Simulation summary

## Co3 Cu1 Pt2 (P2/m, No. 10)
PBEsol results
mean distance from the Cu site to its 12 nearest neighbours: 2.574 Å